First-principles data

| Crystal | Space group | Method | Result | measured |
|---|---|---|---|---|
| NbF4 | I4/mmm | optB86b-vdW | calculated density 4.11 g cm⁻³; formation energy ΔE$_{cp}$ relative to the most competing phases 62 meV per atom | density = 4.01 g/cm³ (powder, directly observed density) |
| BaCu$_{9}$Au$_{4}$ | I4/mcm, no. 140 | r2SCAN | rigidity modulus 38 GPa; elastic modulus 103 GPa | - |